Relaxed structures from a DFT study of OH adsorbed on Ir(111) precovered with 5.8 CH3C per nm²

They can include metastable forms and reference structures, such as a clean host or a free molecule. Learned potentials proposed many of the starting structures, and made any amorphous part.

A slab (C12H19Ir96O), relaxed in rev-vdW-DF2 with the first 64 atoms held:
128
Lattice="10.9144 0 0 -5.4572 9.4522 0 0 0 27.5" pbc="T T F"
Ir 1.364 0.788 6
Ir 4.093 0.788 6
Ir 6.822 0.788 6
Ir 9.55 0.788 6
Ir 0 3.151 6
Ir 2.729 3.151 6
Ir 5.457 3.151 6
Ir 8.186 3.151 6
Ir -1.364 5.514 6
Ir 1.364 5.514 6
Ir 4.093 5.514 6
Ir 6.822 5.514 6
Ir -2.729 7.877 6
Ir 0 7.877 6
Ir 2.729 7.877 6
Ir 5.457 7.877 6
Ir 0 0 8.228
Ir 2.729 0 8.228
Ir 5.457 0 8.228
Ir 8.186 0 8.228
Ir -1.364 2.363 8.228
Ir 1.364 2.363 8.228
Ir 4.093 2.363 8.228
Ir 6.822 2.363 8.228
Ir -2.729 4.726 8.228
Ir 0 4.726 8.228
Ir 2.729 4.726 8.228
Ir 5.457 4.726 8.228
Ir -4.093 7.089 8.228
Ir -1.364 7.089 8.228
Ir 1.364 7.089 8.228
Ir 4.093 7.089 8.228
Ir 0 1.575 10.456
Ir 2.729 1.575 10.456
Ir 5.457 1.575 10.456
Ir 8.186 1.575 10.456
Ir -1.364 3.938 10.456
Ir 1.364 3.938 10.456
Ir 4.093 3.938 10.456
Ir 6.822 3.938 10.456
Ir -2.729 6.301 10.456
Ir 0 6.301 10.456
Ir 2.729 6.301 10.456
Ir 5.457 6.301 10.456
Ir -4.093 8.665 10.456
Ir -1.364 8.665 10.456
Ir 1.364 8.665 10.456
Ir 4.093 8.665 10.456
Ir 1.364 0.788 12.684
Ir 4.093 0.788 12.684
Ir 6.822 0.788 12.684
Ir 9.55 0.788 12.684
Ir 0 3.151 12.684
Ir 2.729 3.151 12.684
Ir 5.457 3.151 12.684
Ir 8.186 3.151 12.684
Ir -1.364 5.514 12.684
Ir 1.364 5.514 12.684
Ir 4.093 5.514 12.684
Ir 6.822 5.514 12.684
Ir -2.729 7.877 12.684
Ir 0 7.877 12.684
Ir 2.729 7.877 12.684
Ir 5.457 7.877 12.684
Ir 0.003 0.002 14.873
Ir 2.73 0.011 14.882
Ir 5.46 0.003 14.874
Ir 8.186 0.009 14.876
Ir -1.359 2.358 14.909
Ir 1.373 2.361 14.906
Ir 4.095 2.361 14.906
Ir 6.829 2.361 14.908
Ir 0.001 4.731 14.868
Ir 5.455 4.729 14.87
Ir 8.189 4.717 14.928
Ir -4.089 7.082 14.879
Ir -1.355 7.083 14.878
Ir 1.383 7.073 14.924
Ir 4.089 7.075 14.922
Ir 2.733 4.729 14.955
Ir -0.013 6.255 17.112
Ir 5.492 6.252 17.112
Ir -2.718 6.378 17.062
Ir 1.403 8.653 17.138
Ir 4.077 8.655 17.14
Ir 0.02 1.525 17.157
Ir 5.466 1.526 17.152
Ir 2.746 1.614 17.162
Ir 8.205 1.608 17.163
Ir 2.738 6.378 17.167
Ir -4.05 8.625 17.152
Ir -1.385 8.627 17.158
Ir -1.363 3.919 17.261
Ir 1.37 3.905 17.258
Ir 4.109 3.908 17.257
Ir 6.845 3.916 17.265
C 0.011 9.402 18.406
C 5.474 9.398 18.407
C 2.737 3.096 18.54
C 8.196 3.079 18.544
C 0.007 4.797 18.502
C 5.476 4.793 18.503
O 2.745 6.37 19.195
H 2.758 7.316 19.44
C 0.018 9.339 19.898
C 5.48 9.333 19.898
C 2.737 3.01 20.022
C 8.199 2.967 20.026
C 0.008 4.99 19.973
C 5.476 4.986 19.975
H 0.043 8.289 20.235
H 5.453 8.282 20.233
H 0.935 0.349 20.305
H 4.568 0.36 20.311
H 6.362 0.402 20.304
H 10.056 0.399 20.313
H 4.567 5.545 20.255
H -0.882 5.567 20.279
H 0.914 5.554 20.254
H 6.364 5.564 20.281
H 7.307 2.421 20.374
H 9.093 2.423 20.371
H 1.844 2.471 20.379
H 3.631 2.471 20.379
H 0.002 4.027 20.509
H 2.737 4.02 20.462
H 5.484 4.022 20.51
H 8.198 3.961 20.502

A slab (C12H19Ir96O), relaxed in rev-vdW-DF2 with the first 64 atoms held:
128
Lattice="10.9144 0 0 -5.4572 9.4522 0 0 0 27.5" pbc="T T F"
Ir 1.364 0.788 6
Ir 4.093 0.788 6
Ir 6.822 0.788 6
Ir 9.55 0.788 6
Ir 0 3.151 6
Ir 2.729 3.151 6
Ir 5.457 3.151 6
Ir 8.186 3.151 6
Ir -1.364 5.514 6
Ir 1.364 5.514 6
Ir 4.093 5.514 6
Ir 6.822 5.514 6
Ir -2.729 7.877 6
Ir 0 7.877 6
Ir 2.729 7.877 6
Ir 5.457 7.877 6
Ir 0 0 8.228
Ir 2.729 0 8.228
Ir 5.457 0 8.228
Ir 8.186 0 8.228
Ir -1.364 2.363 8.228
Ir 1.364 2.363 8.228
Ir 4.093 2.363 8.228
Ir 6.822 2.363 8.228
Ir -2.729 4.726 8.228
Ir 0 4.726 8.228
Ir 2.729 4.726 8.228
Ir 5.457 4.726 8.228
Ir -4.093 7.089 8.228
Ir -1.364 7.089 8.228
Ir 1.364 7.089 8.228
Ir 4.093 7.089 8.228
Ir 0 1.575 10.456
Ir 2.729 1.575 10.456
Ir 5.457 1.575 10.456
Ir 8.186 1.575 10.456
Ir -1.364 3.938 10.456
Ir 1.364 3.938 10.456
Ir 4.093 3.938 10.456
Ir 6.822 3.938 10.456
Ir -2.729 6.301 10.456
Ir 0 6.301 10.456
Ir 2.729 6.301 10.456
Ir 5.457 6.301 10.456
Ir -4.093 8.665 10.456
Ir -1.364 8.665 10.456
Ir 1.364 8.665 10.456
Ir 4.093 8.665 10.456
Ir 1.364 0.788 12.684
Ir 4.093 0.788 12.684
Ir 6.822 0.788 12.684
Ir 9.55 0.788 12.684
Ir 0 3.151 12.684
Ir 2.729 3.151 12.684
Ir 5.457 3.151 12.684
Ir 8.186 3.151 12.684
Ir -1.364 5.514 12.684
Ir 1.364 5.514 12.684
Ir 4.093 5.514 12.684
Ir 6.822 5.514 12.684
Ir -2.729 7.877 12.684
Ir 0 7.877 12.684
Ir 2.729 7.877 12.684
Ir 5.457 7.877 12.684
Ir 8.189 0.006 14.886
Ir -1.36 2.358 14.916
Ir 1.368 2.352 14.871
Ir 4.098 2.353 14.871
Ir 6.83 2.36 14.916
Ir 0.004 4.727 14.872
Ir 2.731 4.749 14.938
Ir 5.454 4.729 14.877
Ir 8.187 4.718 14.91
Ir -4.081 7.084 14.897
Ir -1.363 7.083 14.895
Ir 1.377 7.077 14.926
Ir 4.093 7.079 14.925
Ir 0.009 9.45 14.872
Ir -2.727 9.451 14.92
Ir 5.452 9.451 14.87
Ir 2.739 1.657 17.062
Ir 0.017 6.252 17.132
Ir 5.465 6.256 17.13
Ir -2.714 6.37 17.139
Ir 1.391 8.668 17.141
Ir 4.09 8.669 17.14
Ir 0.057 1.534 17.159
Ir 5.423 1.535 17.15
Ir 8.201 1.609 17.172
Ir -1.366 3.924 17.243
Ir 1.381 3.884 17.153
Ir 4.097 3.89 17.154
Ir 6.848 3.922 17.243
Ir 2.738 6.366 17.165
Ir -4.075 8.642 17.268
Ir -1.359 8.642 17.262
C 5.537 0.008 18.462
C 10.857 0.004 18.47
C 8.197 3.102 18.537
C 0.083 4.729 18.453
C 5.402 4.73 18.453
C -2.718 7.82 18.548
O 2.746 6.403 19.189
H 2.767 7.352 19.416
C 5.658 0.033 19.947
C 0.223 4.763 19.932
C 5.268 4.771 19.932
C 10.739 0.029 19.955
C 8.199 3.067 20.023
C -2.714 7.706 20.03
H 6.6 0.523 20.242
H 1.141 5.322 20.184
H 4.349 5.328 20.183
H 9.798 0.518 20.252
H 0.301 3.74 20.339
H 5.194 3.75 20.344
H 0.666 0.58 20.41
H 4.818 0.585 20.404
H 7.305 2.549 20.404
H 9.094 2.549 20.402
H 8.199 4.089 20.436
H -0.645 5.259 20.399
H 6.135 5.272 20.394
H -3.607 7.162 20.378
H -1.821 7.159 20.373
H 0.211 8.459 20.352
H 5.273 8.454 20.36
H -2.712 8.701 20.505

A slab (C12H19Ir96O), relaxed in rev-vdW-DF2 with the first 64 atoms held:
128
Lattice="10.9144 0 0 -5.4572 9.4522 0 0 0 27.5" pbc="T T F"
Ir 1.364 0.788 6
Ir 4.093 0.788 6
Ir 6.822 0.788 6
Ir 9.55 0.788 6
Ir 0 3.151 6
Ir 2.729 3.151 6
Ir 5.457 3.151 6
Ir 8.186 3.151 6
Ir -1.364 5.514 6
Ir 1.364 5.514 6
Ir 4.093 5.514 6
Ir 6.822 5.514 6
Ir -2.729 7.877 6
Ir 0 7.877 6
Ir 2.729 7.877 6
Ir 5.457 7.877 6
Ir 0 0 8.228
Ir 2.729 0 8.228
Ir 5.457 0 8.228
Ir 8.186 0 8.228
Ir -1.364 2.363 8.228
Ir 1.364 2.363 8.228
Ir 4.093 2.363 8.228
Ir 6.822 2.363 8.228
Ir -2.729 4.726 8.228
Ir 0 4.726 8.228
Ir 2.729 4.726 8.228
Ir 5.457 4.726 8.228
Ir -4.093 7.089 8.228
Ir -1.364 7.089 8.228
Ir 1.364 7.089 8.228
Ir 4.093 7.089 8.228
Ir 0 1.575 10.456
Ir 2.729 1.575 10.456
Ir 5.457 1.575 10.456
Ir 8.186 1.575 10.456
Ir -1.364 3.938 10.456
Ir 1.364 3.938 10.456
Ir 4.093 3.938 10.456
Ir 6.822 3.938 10.456
Ir -2.729 6.301 10.456
Ir 0 6.301 10.456
Ir 2.729 6.301 10.456
Ir 5.457 6.301 10.456
Ir -4.093 8.665 10.456
Ir -1.364 8.665 10.456
Ir 1.364 8.665 10.456
Ir 4.093 8.665 10.456
Ir 1.364 0.788 12.684
Ir 4.093 0.788 12.684
Ir 6.822 0.788 12.684
Ir 9.55 0.788 12.684
Ir 0 3.151 12.684
Ir 2.729 3.151 12.684
Ir 5.457 3.151 12.684
Ir 8.186 3.151 12.684
Ir -1.364 5.514 12.684
Ir 1.364 5.514 12.684
Ir 4.093 5.514 12.684
Ir 6.822 5.514 12.684
Ir -2.729 7.877 12.684
Ir 0 7.877 12.684
Ir 2.729 7.877 12.684
Ir 5.457 7.877 12.684
Ir -0.002 0.005 14.867
Ir -1.356 2.359 14.919
Ir 1.372 2.357 14.904
Ir 4.099 2.365 14.896
Ir 6.831 2.373 14.904
Ir -0.007 4.729 14.874
Ir 2.728 4.726 14.948
Ir 5.457 4.734 14.871
Ir 8.191 4.713 14.917
Ir -4.087 7.084 14.909
Ir -1.37 7.077 14.895
Ir 1.388 7.061 14.924
Ir 4.095 7.072 14.923
Ir -2.735 9.442 14.89
Ir 0.011 9.448 14.862
Ir 2.737 9.45 14.873
Ir 5.453 1.48 17.069
Ir 5.457 6.234 17.108
Ir 0.012 6.278 17.133
Ir 1.357 8.685 17.059
Ir 4.079 8.662 17.132
Ir 0.013 1.518 17.152
Ir 2.778 1.624 17.153
Ir 8.148 1.585 17.174
Ir -1.369 3.917 17.242
Ir 1.369 3.901 17.247
Ir -2.723 6.371 17.157
Ir 2.73 6.39 17.167
Ir -1.351 8.68 17.169
Ir 4.109 3.906 17.26
Ir 6.847 3.929 17.259
Ir -4.076 8.65 17.252
C 2.736 3.098 18.537
C 8.19 3.076 18.535
C 0.008 4.785 18.49
C 5.467 4.784 18.508
C -2.651 7.889 18.501
C 5.394 9.436 18.459
O 2.731 6.388 19.191
H 2.716 7.332 19.442
C 5.271 9.407 19.944
C 2.743 2.969 20.017
C 8.182 2.96 20.018
C 0.02 4.918 19.968
C 5.451 4.958 19.981
C -2.531 7.913 19.985
H 9.781 0.42 20.26
H 3.63 2.402 20.347
H -0.894 5.427 20.315
H 0.901 5.511 20.267
H 4.549 5.531 20.258
H 6.345 5.515 20.309
H -1.571 7.473 20.298
H 5.276 8.365 20.307
H 0.648 0.492 20.425
H 1.844 2.429 20.359
H 7.315 2.366 20.351
H 9.098 2.46 20.371
H -2.561 8.951 20.355
H 0.067 3.932 20.458
H 2.755 3.962 20.493
H 5.438 3.989 20.505
H 8.132 3.951 20.497
H -3.35 7.351 20.465

A slab (C12H19Ir96O), relaxed in rev-vdW-DF2 with the first 64 atoms held:
128
Lattice="10.9144 0 0 -5.4572 9.4522 0 0 0 27.5" pbc="T T F"
Ir 1.364 0.788 6
Ir 4.093 0.788 6
Ir 6.822 0.788 6
Ir 9.55 0.788 6
Ir 0 3.151 6
Ir 2.729 3.151 6
Ir 5.457 3.151 6
Ir 8.186 3.151 6
Ir -1.364 5.514 6
Ir 1.364 5.514 6
Ir 4.093 5.514 6
Ir 6.822 5.514 6
Ir -2.729 7.877 6
Ir 0 7.877 6
Ir 2.729 7.877 6
Ir 5.457 7.877 6
Ir 0 0 8.228
Ir 2.729 0 8.228
Ir 5.457 0 8.228
Ir 8.186 0 8.228
Ir -1.364 2.363 8.228
Ir 1.364 2.363 8.228
Ir 4.093 2.363 8.228
Ir 6.822 2.363 8.228
Ir -2.729 4.726 8.228
Ir 0 4.726 8.228
Ir 2.729 4.726 8.228
Ir 5.457 4.726 8.228
Ir -4.093 7.089 8.228
Ir -1.364 7.089 8.228
Ir 1.364 7.089 8.228
Ir 4.093 7.089 8.228
Ir 0 1.575 10.456
Ir 2.729 1.575 10.456
Ir 5.457 1.575 10.456
Ir 8.186 1.575 10.456
Ir -1.364 3.938 10.456
Ir 1.364 3.938 10.456
Ir 4.093 3.938 10.456
Ir 6.822 3.938 10.456
Ir -2.729 6.301 10.456
Ir 0 6.301 10.456
Ir 2.729 6.301 10.456
Ir 5.457 6.301 10.456
Ir -4.093 8.665 10.456
Ir -1.364 8.665 10.456
Ir 1.364 8.665 10.456
Ir 4.093 8.665 10.456
Ir 1.364 0.788 12.684
Ir 4.093 0.788 12.684
Ir 6.822 0.788 12.684
Ir 9.55 0.788 12.684
Ir 0 3.151 12.684
Ir 2.729 3.151 12.684
Ir 5.457 3.151 12.684
Ir 8.186 3.151 12.684
Ir -1.364 5.514 12.684
Ir 1.364 5.514 12.684
Ir 4.093 5.514 12.684
Ir 6.822 5.514 12.684
Ir -2.729 7.877 12.684
Ir 0 7.877 12.684
Ir 2.729 7.877 12.684
Ir 5.457 7.877 12.684
Ir 2.73 0.002 14.875
Ir 5.456 0.029 14.949
Ir 8.188 -0.001 14.869
Ir -1.345 2.361 14.892
Ir 1.362 2.357 14.898
Ir 4.097 2.36 14.9
Ir 6.836 2.358 14.891
Ir -0.002 4.726 14.922
Ir 2.732 4.729 14.858
Ir 5.464 4.726 14.911
Ir 8.163 4.717 14.912
Ir -1.367 7.08 14.873
Ir 1.364 7.084 14.871
Ir 4.099 7.092 14.917
Ir 6.82 7.082 14.917
Ir 5.462 9.443 14.914
Ir 2.761 1.537 17.146
Ir 8.211 1.514 17.094
Ir 0.022 1.644 17.139
Ir 5.484 1.623 17.093
Ir 4.062 3.955 17.1
Ir -2.683 6.261 17.146
Ir 0.008 6.387 17.064
Ir 2.689 6.27 17.15
Ir 5.457 6.349 17.174
Ir -1.343 8.62 17.161
Ir 1.36 8.623 17.164
Ir -1.335 3.919 17.274
Ir 1.362 3.924 17.271
Ir 6.815 3.906 17.256
Ir -4.09 8.655 17.263
Ir 4.116 8.65 17.258
C 2.826 0.021 18.463
C 8.123 0.027 18.453
C -2.716 4.785 18.487
C 2.797 4.751 18.469
C 5.47 7.833 18.549
C 0.012 3.088 18.553
O 6.052 2.629 18.931
H 5.233 3.087 19.219
C 2.985 0.06 19.945
C 7.977 0.117 19.932
C 0.02 2.97 20.035
C 2.915 4.791 19.955
C 8.089 4.815 19.972
C 5.461 7.807 20.037
H 3.907 0.604 20.209
H 7.105 0.747 20.174
H 3.872 5.255 20.247
H 7.163 5.328 20.276
H 2.129 0.567 20.424
H 8.871 0.57 20.391
H -0.88 2.439 20.384
H 0.906 2.407 20.371
H 2.885 3.771 20.378
H 8.059 3.793 20.383
H -1.967 5.355 20.407
H 2.094 5.375 20.404
H 4.553 7.31 20.414
H 6.341 7.273 20.426
H -2.399 8.492 20.358
H 2.371 8.569 20.373
H 5.479 8.832 20.444
H 0.04 3.962 20.515

A slab (C12H19Ir96O), relaxed in rev-vdW-DF2 with the first 64 atoms held:
128
Lattice="10.9144 0 0 -5.4572 9.4522 0 0 0 27.5" pbc="T T F"
Ir 1.364 0.788 6
Ir 4.093 0.788 6
Ir 6.822 0.788 6
Ir 9.55 0.788 6
Ir 0 3.151 6
Ir 2.729 3.151 6
Ir 5.457 3.151 6
Ir 8.186 3.151 6
Ir -1.364 5.514 6
Ir 1.364 5.514 6
Ir 4.093 5.514 6
Ir 6.822 5.514 6
Ir -2.729 7.877 6
Ir 0 7.877 6
Ir 2.729 7.877 6
Ir 5.457 7.877 6
Ir 0 0 8.228
Ir 2.729 0 8.228
Ir 5.457 0 8.228
Ir 8.186 0 8.228
Ir -1.364 2.363 8.228
Ir 1.364 2.363 8.228
Ir 4.093 2.363 8.228
Ir 6.822 2.363 8.228
Ir -2.729 4.726 8.228
Ir 0 4.726 8.228
Ir 2.729 4.726 8.228
Ir 5.457 4.726 8.228
Ir -4.093 7.089 8.228
Ir -1.364 7.089 8.228
Ir 1.364 7.089 8.228
Ir 4.093 7.089 8.228
Ir 0 1.575 10.456
Ir 2.729 1.575 10.456
Ir 5.457 1.575 10.456
Ir 8.186 1.575 10.456
Ir -1.364 3.938 10.456
Ir 1.364 3.938 10.456
Ir 4.093 3.938 10.456
Ir 6.822 3.938 10.456
Ir -2.729 6.301 10.456
Ir 0 6.301 10.456
Ir 2.729 6.301 10.456
Ir 5.457 6.301 10.456
Ir -4.093 8.665 10.456
Ir -1.364 8.665 10.456
Ir 1.364 8.665 10.456
Ir 4.093 8.665 10.456
Ir 1.364 0.788 12.684
Ir 4.093 0.788 12.684
Ir 6.822 0.788 12.684
Ir 9.55 0.788 12.684
Ir 0 3.151 12.684
Ir 2.729 3.151 12.684
Ir 5.457 3.151 12.684
Ir 8.186 3.151 12.684
Ir -1.364 5.514 12.684
Ir 1.364 5.514 12.684
Ir 4.093 5.514 12.684
Ir 6.822 5.514 12.684
Ir -2.729 7.877 12.684
Ir 0 7.877 12.684
Ir 2.729 7.877 12.684
Ir 5.457 7.877 12.684
Ir -1.358 2.368 14.877
Ir 1.367 2.36 14.908
Ir 4.089 2.36 14.897
Ir 6.828 2.351 14.877
Ir 0.01 4.728 14.892
Ir 2.729 4.724 14.902
Ir 5.467 4.732 14.878
Ir 8.187 4.721 14.901
Ir -4.084 7.088 14.923
Ir -1.354 7.099 14.875
Ir 1.364 7.081 14.88
Ir 4.08 7.116 14.903
Ir -2.724 9.445 14.866
Ir 2.742 9.442 14.948
Ir 5.439 9.449 14.908
Ir -0.002 9.45 14.909
Ir -0.023 1.566 17.116
Ir -0.03 6.275 17.143
Ir 2.758 6.295 17.139
Ir -1.391 8.639 17.133
Ir -4.085 8.699 17.144
Ir 5.545 1.584 17.151
Ir 8.181 1.586 17.238
Ir -1.318 3.949 17.163
Ir 1.405 3.91 17.191
Ir 4.096 3.893 17.159
Ir 6.777 3.962 17.152
Ir -2.7 6.252 17.189
Ir 5.466 6.274 17.175
Ir 4.194 8.601 17.173
Ir 1.35 8.676 17.227
Ir 2.756 1.575 17.253
C -1.293 2.385 18.447
C 1.371 7.022 18.419
C 6.809 0.801 18.527
C 2.76 3.191 18.507
C 6.821 5.5 18.467
C -2.72 9.377 18.464
O 4.144 8.642 19.197
H 4.852 8.032 19.479
C -1.158 2.394 19.929
C 1.363 6.916 19.904
C -2.732 9.261 19.949
C 6.735 0.851 20.009
C 2.856 3.28 19.991
C 6.805 5.453 19.958
H -0.255 2.954 20.222
H 1.32 5.859 20.212
H -2.633 8.204 20.248
H 9.832 1.356 20.294
H 3.764 2.764 20.347
H 2.917 4.333 20.309
H 5.931 4.883 20.316
H 7.722 4.975 20.342
H 0.48 7.427 20.323
H 2.277 7.381 20.312
H 1.782 0.207 20.362
H 5.832 0.332 20.37
H 3.562 0.371 20.396
H 7.619 0.36 20.448
H 6.694 1.897 20.358
H 8.886 2.877 20.402
H 6.75 6.47 20.383
H 1.982 2.816 20.479
